Simulation summary

| formula | space group | system | experimental value | functional | bulk modulus [GPa] |
|---|---|---|---|---|---|
| GaAl<sub>2</sub>As<sub>3</sub> | P3m1, No. 156 | on the lattice of GaAl2P3 | - | DFT (PBEsol) | 115 |
| face-centered cubic Pt | - | - | bulk modulus = 280 GPa (polycrystal, annealed, commercial purity) | PW91 | 246 |